r2SCAN+rVV10 run on Y4SnSb2 (I-42d) finished: saturation magnetization = 0.12 T, degree of spin polarisation at the Fermi energy = 72 %
r2SCAN run on type-II clathrate RbNa2Ge17 finished: CIELAB lightness L* = 69, CIELAB a* (+ red, − green) = -4, b* coordinate in CIELAB colour space = -8, C* = 9